Computed values

With PBE, we obtain for hexagonal Bi2AgHf6 (space group #189) a density of electronic states g(E) within roughly 0.4 eV on either side of the Fermi level of 0.670 states/eV per atom.